Simulation summary

tetragonal BaYSe2F (P4/mmm) by r2SCAN+D3(BJ) => CBM effective mass 0.34 mₑ
tetragonal SnGeTe (P4/nmm) by MACE-MPA-0 (machine-learned potential) => second-order elastic constant C44 5.99 GPa, Poisson's ratio ν_H in the Hill approximation 0.319, polycrystalline longitudinal sound velocity 2.491 km s⁻¹, shear sound speed (polycrystalline) 1.285 km s⁻¹, elastic Debye temperature θ_D 140.1 K
monoclinic Rb2TeBr4I2 (C2/m) by r2SCAN => average of the 5 shortest interatomic distances from the Rb site 3.652 angstrom
tetragonal LiAgB2S4 (I-4) by LDA => atomic volume 15 Å³ per atom
tetragonal WMoPt4 (P4/mmm), [001] axis strained uniaxially by +1.6% by EAM (force field) (remark: without LO-TO splitting) => maximum zone-center phonon frequency (no LO-TO splitting) 180 cm^-1
Sc4Ti4SiGe3 (I4mm) by LDA (remark: doubtful: it includes the strain energy of another functional's geometry) => enthalpy of formation -0.8 eV/atom
HfTiCu (I4mm) by r2SCAN+SOC => enthalpy of formation -0.1 eV/atom
tetragonal FePtCoNi5 (P4/mmm) by SevenNet-0 (machine-learned potential) => atomic volume 12 Å³ per atom
BaTiSe3 (P4mm) by AM05 => enthalpy of formation -1.4 eV/atom
Tl2MnSnS4 (I-42m) by PBEsol (remark: doubtful) => harmonic mean of the directional hole effective masses 0.851 mₑ
tetragonal GaAl2P2As (I-4m2), +4.5% biaxial strain parallel to (001), zero out-of-plane strain by Hartree-Fock => calculated bandgap energy 7.4 eV
monoclinic TlAsF4 (C2) by r2SCAN => atomic volume 19 Å³ per atom
tetragonal IrPt3 (P4/mmm) by WC => average v_F 3.421 10⁵ m/s
Ag2GaBS4 (I-4) by r2SCAN => bulk modulus K 81 GPa
tetragonal CsInSe2 (I-4m2) by WC (remark: without LO-TO splitting) => maximum zone-center phonon frequency (no LO-TO splitting) 221 cm^-1
tetragonal MgZn3Zr4Rh4 (I4mm) by PBEsol => enthalpy of formation -0.5 eV/atom
CrB-type ScSi by HSE06 => atomic volume 18 Å³ per atom
hexagonal LuCuGe (P63mc) by PBEsol => enthalpy of formation -0.7 eV/atom
orthorhombic CsAsO3 (Pmmn) by PBEsol => CBM effective mass 0.51 mₑ
cubic ScNi (Pm-3m) by r2SCAN => N(E) within ~0.2 eV of E_F 0.652 states/eV per atom, average v_F 6.074 10⁵ m/s
triclinic Be2ScWS3O3 (P1) by r2SCAN (remark: without LO-TO splitting) => maximum zone-center phonon frequency (no LO-TO splitting) 812 cm^-1
tetragonal ZrRhCuSi2 (I-4m2) by HSE06 => calculated bandgap energy 0.0 eV
tetragonal CuIn2AsSe2 (I-4m2), (001)-plane biaxial strain: +3% by PBEsol+SOC => lowest optical phonon frequency at Γ (imaginary shown as negative) 43.20 cm^-1
cubic MgScZn2 (Fm-3m) by LDA => N(E) within ~0.2 eV of E_F 0.355 states/eV per atom, average v_F 7.034 10⁵ m/s